DFT results

PBEsol on HSE06 geometries gives a vacancy of P next to interstitial H in zinc-blende InP (F-43m) (charge +1, spin 1/2, about Cs symmetry, nucleus: P with 4 In at 2.55 to 2.56 Å, 6.46 Å from the atom with the most spin, mean of 2 alike) (remark: this charge is never the stable one; the isotropic part lacks core polarization; in a test radical the isotropic part was over 25% off the all-electron value) a ³¹P isotropic hyperfine interaction a$_{iso}$ of 49.9 MHz and a ³¹P anisotropic hyperfine coupling constant b (A∥ = a + 2b) of 5.15 MHz.
HSE06 hybrid DFT gives a pair made of Te substituting for P and a H interstitial ($\mathrm{Te_{P}}$–$\mathrm{H_{i}}$) in cubic gallium monophosphide (charge +1, spin 1/2, about Cs symmetry, nucleus: P with 1 H at 1.50 Å and 4 Ga at 2.36 to 2.62 Å, 2.62 Å from the atom with the most spin) (remark: this charge is never the stable one; the isotropic part lacks core polarization) a ³¹P isotropic hyperfine interaction a$_{iso}$ of 82.0 MHz and a ³¹P anisotropic hyperfine coupling constant b (A∥ = a + 2b) of -13.0 MHz.